Computed values

At the TASK level, oxygen interstitial near the heterointerface of an amorphous HfO$_2$ film on amorphous In$_2$O$_3$ (d = 0.3 Å from interface 2 into a-HfO$_2$, first shell: 1 Hf / 2 O (charge +2), 3 Hf (charge -2)) (remark: one site in one model; a metastable level in HSE06; the glass itself may hold the carrier; the same calculation in HSE06 missed its lab check) shows a +2/+1 CTL referenced to the VBM of amorphous In$_2$O$_3$ of 0.04 eV.